First-principles data

| crystal | symmetry | case | functional | remark | result | measured |
|---|---|---|---|---|---|---|
| MgCd3S2Se2 | P3m1 | - | PBEsol | - | B$_0$ 56 GPa | - |
| ordered Ni$_2$Ge$_{0.75}$Si$_{0.25}$ | Pmm2 | -1.5% uniaxial strain along [010] | r2SCAN | - | mean atomic volume 11.2 Å³ per atom | - |
| Fe2PdPtNi4 | Pmm2 | - | PBEsol | - | net magnetic moment μ 1.17 μB/atom | - |
| CoMnO3 | R-3 | -3% uniaxial strain along [0001] | PBEsol | - | cell length a 4.860 angstrom; c-axis lattice parameter 13.24 angstrom; crystal density 5.953 g/cm3; nearest-neighbor distance averaged over all atoms 1.871 angstrom; smallest first-neighbour distance of oxygen 1.859 angstrom; first-shell O bond distance (max.) 2.099 angstrom | unstrained CoMnO3 (ilmenite, R-3): a = 4.933, c = 13.71 Å (298 K) |
| VSiC2 | P63mc | - | PBE | - | N(E) within ~0.2 eV of E$_F$ 0.503 states/eV per atom | - |
| HfGeSi$_2$S$_8$ | P3m1 | - | r2SCAN | - | mean atomic volume 41.5 Å³ per atom | - |
| Li$_2$NbPO$_6$ | R3 | - | HSE06@PBE | - | computed band gap 5.12 eV | - |
| SrTi3O6 | P4/mmm | - | r2SCAN | - | net magnetic moment μ 0.20 μB/atom | - |
| Ca$_5$CdO$_6$ | Cm | - | PBEsol | doubtful | reciprocal of the direction-averaged inverse hole effective mass 2.012 m_e | - |
| BiSb3Te6 | - | sheet | PBEsol | - | nearest-neighbor distance averaged over all atoms 3.010 angstrom; thickness d from the bottommost to the topmost atom 7.408 angstrom; cell length a 4.264 angstrom; cell length b 7.394 angstrom; average distance from the Te site to its first coordination shell 3.080 angstrom | - |
| Na$_3$VSb$_2$Cl$_2$ | Fmm2 | - | PBE | doubtful | N(E) within ~0.2 eV of E$_F$ 0.187 states/eV per atom; electron spin polarization in an energy window around E$_F$ 54.53 % | - |
| TiSi$_2$O$_6$ | C2 | +0.5% biaxial strain in the (100) plane | PBEsol | - | min. optical phonon freq. at Γ (imag. as negative) 75.12 cm⁻¹; average electronic part of the relative permittivity 2.871; orientationally averaged refractive index in the long-wavelength limit 1.694 | - |
| LuAlSe$_3$ | C2/m | - | PBE | - | crystal density 5.938 g/cm3; nearest-neighbor distance averaged over all atoms 2.588 angstrom; cell length a 14.09 angstrom; cell length b 3.963 angstrom; c-axis lattice parameter 9.170 angstrom; ∠(a, c) of the conventional cell 106.5 ° | - |
| ordered Ge$_{0.5}$Sn$_{0.5}$Se$_2$ | - | 2D sheet, +2.4% biaxial strain in its plane | PET-OMAD-S (machine-learned potential) | without LO-TO splitting | maximum zone-center phonon frequency (no LO-TO splitting) 263 cm⁻¹ | - |
| 4H-SiC | - | - | HSE06 | - | computed minimum direct energy gap 4.433 eV | SiC (3C, F-43m): smallest direct gap = 6.0 eV (298 K) |
| NaW$_3$O$_9$ | P6/mmm | - | PBE | - | N(E) within ~0.4 eV of E$_F$ 0.143 states/eV per atom | - |
| SnWS$_2$Se$_2$ | P2/m | - | LDA (VWN) | - | N(E) within ~0.2 eV of E$_F$ 0.409 states/eV per atom | - |
| In$_2$Al$_2$NAs$_3$ | Pm | +1.2% uniaxial strain along [100] | LDA | - | N(E) within ~0.2 eV of E$_F$ 0.085 states/eV per atom; strain-induced change in total energy 0.542 meV/atom; uniaxial stress σ (positive in tension) 0.730 GPa | - |
| HfCo$_6$Ge$_3$Si$_3$ | P$\bar{6}$m2 | - | PBEsol | - | formation energy from the elements -0.56 eV per atom | - |
| ordered Ge$_{0.3}$Si$_{0.7}$ | R3m | +3% biaxial strain in the (0001) plane | PBE | - | strain perpendicular to the (0001) plane -1.025 % | - |
| rutile GeO2 | P42/mnm | -3% biaxial strain in the (001) plane | PBE | - | reciprocal of the direction-averaged inverse hole effective mass 1.242 m_e; strain-induced change in total energy 19.68 meV/atom; mean biaxial stress (tension positive) -11.11 GPa | - |
| ordered Sn$_{0.25}$Si$_{0.25}$Ge$_{0.5}$ | Pm | - | r2SCAN | - | N(E) within ~0.4 eV of E$_F$ 0.044 states/eV per atom | - |
| MnFeTe$_2$ | P$\bar{3}$m1 | - | PBE | - | avg. Fermi velocity v$_F$ 3.629 10⁵ m/s; maximum atom-resolved spin moment 3.528 Bohr magnetons | - |
| ordered AlAs$_{0.5}$Sb$_{0.5}$ | Cm | - | PBEsol | - | cell length a 5.939 angstrom; cell length b 5.292 angstrom; c-axis lattice parameter 5.880 angstrom; crystal density 5.104 g/cm3; nearest-neighbor distance averaged over all atoms 2.619 angstrom; ∠(a, c) of the conventional cell 118.1 ° | - |